First-principles data

Task: estimate the HSE06 hybrid DFT result for the Li–Li complex (Li_Al–Li_Al) in w-aluminum nitride (charge -1, spin 1/2, about C1 symmetry, nucleus: N with 1 N at 1.40 Å, 2 Al at 1.93 to 1.94 Å and 1 Li at 2.03 Å, 1.4 Å from the atom with the most spin) (remark: the ground state is unsure).
Answer: principal ¹⁴N hyperfine value (smallest in size) -4.06 MHz, principal ¹⁴N hyperfine value (middle in size) -4.58 MHz, principal ¹⁴N hyperfine value (largest in size) 55.2 MHz and core-polarization part of the isotropic ¹⁴N hyperfine coupling -19.3 MHz